{"compound": "solid Ag(C9H27Si4)(C11H20N2) (C9H27Si4 has SMILES C[Si](C)(C)[Si-]([Si](C)(C)C)[Si](C)(C)C, C11H20N2 has SMILES CC(C)(C)n1[c-][n+](C(C)(C)C)cc1)", "system": "4 formula units per primitive cell of the P21/c molecular crystal", "method": "r²SCAN-D4//rev-vdW-DF2", "remark": "the same calculation in rev-vdW-DF2 missed its lab check on differences between like compounds", "static sublimation energy (no vibrations) [kJ/mol]": 143.0, "sublimation enthalpy at 298 K (estimated as the static energy minus 2RT) [kJ/mol]": 138.1, "D4 dispersion part of the static sublimation energy [kJ/mol]": 96.6}
{"compound": "solid C8H18Ge2 (SMILES [CH3][Ge]([CH3])([CH3])[C]#[C][Ge]([CH3])([CH3])[CH3])", "system": "molecular crystal, space group P21/c, 2 formula units per primitive cell, hypothetical packing copied from the Si analogue", "method": "rev-vdW-DF2", "remark": "this method missed its lab check on differences between like compounds; this functional's sublimation energies depend on the pseudopotentials", "static sublimation energy (no vibrations) [kJ/mol]": 82.0, "sublimation enthalpy at 298 K [kJ/mol]": 75.5, "energy to separate the crystal into unrelaxed molecules [kJ/mol]": 84.0, "energy change of a free molecule on relaxing from its shape in the crystal [kJ/mol]": -2.0}
{"compound": "solid Hf(C8H8F3)2Cl2 (C8H8F3 has SMILES FC(F)(F)CC[c-]1cccc1)", "system": "molecular solid in C2/c, primitive cell of 2 formula units, assumed to pack like the corresponding zirconium compound", "method": "r²SCAN+rVV10//rev-vdW-DF2", "remark": "the same calculation in rev-vdW-DF2 missed its lab check on differences between like compounds", "static sublimation energy (no vibrations) [kJ/mol]": 170.5, "sublimation enthalpy at 298 K (estimated as the static energy minus 2RT) [kJ/mol]": 165.5}
{"compound": "BF3 as a crystalline solid", "system": "8 formula units per primitive cell of the P-1 molecular crystal", "method": "r²SCAN+rVV10//rev-vdW-DF2", "remark": "the same calculation in rev-vdW-DF2 missed its lab check on differences between like compounds", "static sublimation energy (no vibrations) [kJ/mol]": 37.1, "sublimation enthalpy at 298 K [kJ/mol]": 32.4}
{"compound": "sublimation 1/2 Ga2(C7H10F6NO2)2(Me)4(s) → GaC9F6H16NO2(g) (C7H10F6NO2 has SMILES COCCNCC([O-])(C(F)(F)F)C(F)(F)F)", "system": "molecular solid in P21/c, primitive cell of 2 formula units, assumed to pack like the corresponding indium compound", "method": "PBE0-D4//rev-vdW-DF2", "remark": "the same calculation in rev-vdW-DF2 missed its lab check on differences between like compounds; the molecule's bonds changed as the crystal relaxed, so its structure may be wrong; the molecule's bonding changes as it leaves the crystal", "static sublimation energy (no vibrations) [kJ/mol]": 98.5, "sublimation enthalpy at 298 K (estimated as the static energy minus 2RT) [kJ/mol]": 93.6}
{"compound": "solid Al(C11H13N2O)(Me)2 (C11H13N2O has SMILES CC([O-])=CC(C)=NCc1ccccn1)", "system": "molecular solid, space group: Pnma, formula units per primitive cell: 4", "method": "PBE0-D4//rev-vdW-DF2", "remark": "the same calculation in rev-vdW-DF2 missed its lab check on differences between like compounds", "static sublimation energy (no vibrations) [kJ/mol]": 110.1, "sublimation enthalpy at 298 K (estimated as the static energy minus 2RT) [kJ/mol]": 105.2, "D4 dispersion part of the static sublimation energy [kJ/mol]": 112.5}
{"compound": "solid Ga(PMe3)H3", "system": "2 formula units per primitive cell of the P21/m molecular crystal", "method": "r²SCAN-D4//rev-vdW-DF2", "remark": "the same calculation in rev-vdW-DF2 missed its lab check on differences between like compounds", "static sublimation energy (no vibrations) [kJ/mol]": 79.3, "sublimation enthalpy at 298 K [kJ/mol]": 73.8, "D4 dispersion part of the static sublimation energy [kJ/mol]": 35.5}
{"compound": "solid Co(C8H12)(C7H7O) (C8H12 has SMILES CC1=C(C)C(C)=C1C, C7H7O has SMILES CC([O-])=C1C=CC=C1)", "system": "2 formula units per primitive cell of the P-1 molecular crystal", "method": "r²SCAN-D4//rev-vdW-DF2", "remark": "the same calculation in rev-vdW-DF2 missed its lab check on differences between like compounds", "static sublimation energy (no vibrations) [kJ/mol]": 100.6, "sublimation enthalpy at 298 K (estimated as the static energy minus 2RT) [kJ/mol]": 95.7, "D4 dispersion part of the static sublimation energy [kJ/mol]": 59.5}
{"compound": "solid Al2(tmeda)(Me)6", "system": "2 formula units per primitive cell of the P21/c molecular crystal", "method": "PBE0-D4//rev-vdW-DF2", "remark": "the same calculation in rev-vdW-DF2 missed its lab check on differences between like compounds", "static sublimation energy (no vibrations) [kJ/mol]": 120.8, "sublimation enthalpy at 298 K [kJ/mol]": 115.1, "D4 dispersion part of the static sublimation energy [kJ/mol]": 107.3}
{"compound": "Hf(C5H5)2Cl2 as a crystalline solid", "system": "molecular solid in P-1, primitive cell of 4 formula units, assumed to pack like the corresponding zirconium compound", "method": "PBE0-D4//rev-vdW-DF2", "remark": "the same calculation in rev-vdW-DF2 missed its lab check on differences between like compounds", "static sublimation energy (no vibrations) [kJ/mol]": 100.3, "sublimation enthalpy at 298 K [kJ/mol]": 95.1, "D4 dispersion part of the static sublimation energy [kJ/mol]": 88.2}
{"compound": "solid Ti(hmds)(C5H5)Cl2", "system": "2 formula units per primitive cell of the P-1 molecular crystal", "method": "r²SCAN-D4//rev-vdW-DF2", "remark": "the same calculation in rev-vdW-DF2 missed its lab check on differences between like compounds", "static sublimation energy (no vibrations) [kJ/mol]": 107.5, "sublimation enthalpy at 298 K (estimated as the static energy minus 2RT) [kJ/mol]": 102.6, "D4 dispersion part of the static sublimation energy [kJ/mol]": 69.0}
{"compound": "solid Ni(C12H28NP2SeTe)2 (C12H28NP2SeTe has SMILES CC(C)P(=[Se])(N=P([Te-])(C(C)C)C(C)C)C(C)C)", "system": "P-1 molecular crystal with 1 formula unit in the primitive unit cell", "method": "rev-vdW-DF2", "remark": "this method missed its lab check on differences between like compounds; this functional's sublimation energies depend on the pseudopotentials", "static sublimation energy (no vibrations) [kJ/mol]": 222.6, "sublimation enthalpy at 298 K [kJ/mol]": 220.8, "energy to separate the crystal into unrelaxed molecules [kJ/mol]": 233.4, "energy change of a free molecule on relaxing from its shape in the crystal [kJ/mol]": -10.8}
{"compound": "solid Ni(C7H14NS2)2 (C7H14NS2 has SMILES CCCN(CCC)C(=S)[S-])", "system": "molecular crystal, space group P-1, 2 formula units per primitive cell, an ordered model of a disordered crystal", "method": "r²SCAN-D4//rev-vdW-DF2", "remark": "the same calculation in rev-vdW-DF2 missed its lab check on differences between like compounds", "static sublimation energy (no vibrations) [kJ/mol]": 167.3, "sublimation enthalpy at 298 K [kJ/mol]": 164.0, "D4 dispersion part of the static sublimation energy [kJ/mol]": 102.6}
{"compound": "solid Ni(C8H16N3S2)2 (C8H16N3S2 has SMILES CCN(CC)C([S-])=NC(=S)N(C)C)", "system": "2 formula units per primitive cell of the P21/c molecular crystal", "method": "rev-vdW-DF2", "remark": "this method missed its lab check on differences between like compounds; this functional's sublimation energies depend on the pseudopotentials", "static sublimation energy (no vibrations) [kJ/mol]": 224.3, "sublimation enthalpy at 298 K (estimated as the static energy minus 2RT) [kJ/mol]": 219.4, "energy to separate the crystal into unrelaxed molecules [kJ/mol]": 235.1, "energy change of a free molecule on relaxing from its shape in the crystal [kJ/mol]": -10.8}
{"compound": "solid C8H12Si (SMILES C=C[Si](C=C)(C=C)C=C)", "system": "molecular solid, Pbca (No. 61), 8 formula units per unit cell", "method": "rev-vdW-DF2", "remark": "this method missed its lab check on differences between like compounds; this functional's sublimation energies depend on the pseudopotentials", "static sublimation energy (no vibrations) [kJ/mol]": 68.9, "sublimation enthalpy at 298 K [kJ/mol]": 64.3, "energy to separate the crystal into unrelaxed molecules [kJ/mol]": 70.9, "energy change of a free molecule on relaxing from its shape in the crystal [kJ/mol]": -2.0}
{"compound": "sublimation Ga2(dmae)2(Me)4(s) → Ga2(dmae)2(Me)4(g)", "system": "molecular crystal, space group Pna21, hypothetical packing copied from the In analogue", "method": "rev-vdW-DF2", "remark": "this method missed its lab check on differences between like compounds; this functional's sublimation energies depend on the pseudopotentials", "static sublimation energy (no vibrations) [kJ/mol]": 115.3, "sublimation enthalpy at 298 K [kJ/mol]": 110.9, "energy to separate the crystal into unrelaxed molecules [kJ/mol]": 118.7, "energy change of a free molecule on relaxing from its shape in the crystal [kJ/mol]": -3.4}
{"compound": "the sublimation 1/4 Zn4(dmae)4(Me)4(s) → ZnC5H13NO(g)", "system": "molecular crystal, space group P42/n, 2 formula units per primitive cell", "method": "PBE0-D4//rev-vdW-DF2", "remark": "the same calculation in rev-vdW-DF2 missed its lab check on differences between like compounds", "static sublimation energy (no vibrations) [kJ/mol]": 131.9, "sublimation enthalpy at 298 K [kJ/mol]": 127.1}
{"compound": "solid Ti(C6H8N)(NMe2)2Cl (C6H8N has SMILES Cc1ccc(C)[n-]1)", "system": "4 formula units per primitive cell of the P21/c molecular crystal", "method": "rev-vdW-DF2", "remark": "this method missed its lab check on differences between like compounds; this functional's sublimation energies depend on the pseudopotentials", "static sublimation energy (no vibrations) [kJ/mol]": 113.2, "sublimation enthalpy at 298 K (estimated as the static energy minus 2RT) [kJ/mol]": 108.3, "energy to separate the crystal into unrelaxed molecules [kJ/mol]": 115.7, "energy change of a free molecule on relaxing from its shape in the crystal [kJ/mol]": -2.5}
{"compound": "sublimation Fe2(C4H14NSi2)4(s) → Fe2(C4H14NSi2)4(g) (C4H14NSi2 has SMILES C[SiH](C)[N-][SiH](C)C)", "system": "P-1 molecular crystal with 1 formula unit in the primitive unit cell", "method": "r²SCAN-D4//rev-vdW-DF2", "remark": "the same calculation in rev-vdW-DF2 missed its lab check on differences between like compounds; the crystal's bond lengths may be wrong, to judge by measurements", "static sublimation energy (no vibrations) [kJ/mol]": 148.1, "sublimation enthalpy at 298 K (estimated as the static energy minus 2RT) [kJ/mol]": 143.1, "D4 dispersion part of the static sublimation energy [kJ/mol]": 112.4}
{"compound": "solid Y(iPr-guan)3", "system": "2 formula units per primitive cell of the P-1 molecular crystal", "method": "PBE0-D4//rev-vdW-DF2", "remark": "the same calculation in rev-vdW-DF2 missed its lab check on differences between like compounds", "static sublimation energy (no vibrations) [kJ/mol]": 119.3, "sublimation enthalpy at 298 K [kJ/mol]": 115.9, "D4 dispersion part of the static sublimation energy [kJ/mol]": 153.8}
{"compound": "solid Ca(C14H23)2(thf) (C14H23 has SMILES CC(C)c1cc(C(C)C)c(C(C)C)[cH-]1)", "system": "molecular solid in C2/c, primitive cell of 2 formula units, assumed to pack like the corresponding strontium compound", "method": "rev-vdW-DF2", "remark": "this method missed its lab check on differences between like compounds; this functional's sublimation energies depend on the pseudopotentials", "static sublimation energy (no vibrations) [kJ/mol]": 176.2, "sublimation enthalpy at 298 K (estimated as the static energy minus 2RT) [kJ/mol]": 171.2, "energy to separate the crystal into unrelaxed molecules [kJ/mol]": 183.8, "energy change of a free molecule on relaxing from its shape in the crystal [kJ/mol]": -7.6}
{"compound": "solid Cr(C5H4Me)2", "system": "4 formula units per primitive cell of the P21/c molecular crystal", "method": "rev-vdW-DF2", "remark": "this method missed its lab check on differences between like compounds; this functional's sublimation energies depend on the pseudopotentials", "static sublimation energy (no vibrations) [kJ/mol]": 93.7, "sublimation enthalpy at 298 K (estimated as the static energy minus 2RT) [kJ/mol]": 88.8, "energy to separate the crystal into unrelaxed molecules [kJ/mol]": 95.2, "energy change of a free molecule on relaxing from its shape in the crystal [kJ/mol]": -1.5}
{"compound": "solid Ga(C9H15N2)(Me)2 (C9H15N2 has SMILES CC(C)(C)NCc1ccc[n-]1)", "system": "molecular solid in P21/c, primitive cell of 4 formula units, assumed to pack like the corresponding aluminum compound", "method": "rev-vdW-DF2", "remark": "this method missed its lab check on differences between like compounds; this functional's sublimation energies depend on the pseudopotentials", "static sublimation energy (no vibrations) [kJ/mol]": 115.6, "sublimation enthalpy at 298 K (estimated as the static energy minus 2RT) [kJ/mol]": 110.7, "energy to separate the crystal into unrelaxed molecules [kJ/mol]": 126.4, "energy change of a free molecule on relaxing from its shape in the crystal [kJ/mol]": -10.8}
{"compound": "solid Mg(C8H21N2Si)2 (C8H21N2Si has SMILES CN(C)CCC[N-][Si](C)(C)C)", "system": "molecular crystal, space group P-1, 4 formula units per primitive cell", "method": "PBE0-D4//rev-vdW-DF2", "remark": "the same calculation in rev-vdW-DF2 missed its lab check on differences between like compounds", "static sublimation energy (no vibrations) [kJ/mol]": 106.5, "sublimation enthalpy at 298 K (estimated as the static energy minus 2RT) [kJ/mol]": 101.5, "D4 dispersion part of the static sublimation energy [kJ/mol]": 115.7}